First-principles data

amorphous oxide of In and Zn in the atomic ratio 5:1, In atom (bonded to 6 O; 2.99 Å from the defect) at interstitial H (charge -1; as a hydroxyl; nearest metals Zn at 2.4 Å, In at 2.6 Å, In at 2.9 Å, In at 3.0 Å and In at 3.0 Å) / r2SCAN (remark: not checked against measurements; a learned potential made the glass; the structure isn't a minimum in HSE06; it may ionize in a larger cell; metals trap two of the electrons, and in HSE06 such forms are almost never as stable as charge +1; includes a lasting rearrangement of the glass; without the cell's charged background, about 0.2 eV higher per unit of positive charge; with the core hole its sign may differ) / initial-state ΔBE(In 1s) vs. the In mean in the defect-free film: -0.70 eV / initial-state chemical shift of the In 1s XPS binding energy from the same atom's defect-free value: -0.21 eV
amorphous oxide of In and Ga in the atomic ratio 3:1, In atom (bonded to 6 O; 2.56 Å from the defect) at interstitial H (charge -1; as a hydroxyl; nearest metals In at 2.4 Å, Ga at 2.6 Å, In at 2.6 Å, In at 2.7 Å and In at 2.8 Å) / r2SCAN (remark: not checked against measurements; a learned potential made the glass; it may ionize in a larger cell; metals trap two of the electrons, and in HSE06 such forms are almost never as stable as charge +1; without the cell's charged background, about 0.2 eV higher per unit of positive charge; with the core hole its sign may differ) / initial-state ΔBE(In 1s) vs. the In mean in the defect-free film: 0.14 eV / initial-state chemical shift of the In 1s XPS binding energy from the same atom's defect-free value: 0.17 eV